Q: What does RPBE ΔSCF on r2SCAN+rVV10 geometries give for a surface Al atom (bonded to 6 Ni and 4 Al, and to Br of the adsorbate; 0.1 Å above the adsorbate-free surface's top heavy atom; one of 2 alike) beside reacted SiBr4 (split into Br3Si (on Al and Ni) and Br (on Al and Ni)) on clean (110) surface of NiAl (areal coverage of 1.08 per square nanometer) (remark: its lab check passed, but had no case like this; other products may be lower)?
A: The ΔBE(Al 2p3/2) vs. the substrate peak is 0.32 eV.

Q: What does r2SCAN ΔSCF on r2SCAN+rVV10 geometries give for a surface Al atom (bonded to 3 O, and to Cl of the adsorbate; 0.4 Å above the adsorbate-free surface's top heavy atom) beside intact adsorbed AlMe2Cl on bare α-Al2O3(0001) (coverage 0.73 per nm²) (remark: its lab check passed, but had no case like this)?
A: The ΔBE(Al 2p3/2) vs. the substrate peak is 0.39 eV, the Al 2p3/2 BE shift from the substrate line (initial-state part only) is 0.10 eV and the Al 2p3/2 XPS shift due to final-state effects, measured from the substrate's own peak is 0.29 eV.

Task: estimate the RPBE ΔSCF on r2SCAN+rVV10 geometries result for a surface Al atom (bonded to 6 Ru and 3 Al, and to C and Ru of the adsorbate; level with the adsorbate-free surface's top heavy atom) beside intact adsorbed tricarbonyl(2,3-dimethylbutadiene)ruthenium on clean (110) surface of RuAl (areal coverage of 1.00 per square nanometer) (remark: its lab check passed, but had no case like this; at best metastable, as a reacted form is lower).
Answer: ΔBE(Al 2p3/2) vs. the substrate peak 0.44 eV

Q: What does PBEsol ΔSCF on r2SCAN+rVV10 geometries give for an Al atom (bonded to 3 C, and to O of the surface) of intact adsorbed AlEt3 on HfO₂ (amorphous, 6.7 surface OH per nm²) (areal coverage of 0.84 per square nanometer) (remark: not checked against measurements; one small patch, and a learned potential made the glass)?
A: The Al 2p3/2 core-level shift relative to Al bonded to 3 C in gas-phase AlEt3 is -2.72 eV.